According to DFT-PBEsol, the (101) surface plane of GeSbZr (P4/nmm) (6.9 Å film) has a density of states within about 0.2 eV of the Fermi level of 0.438 states/eV per atom.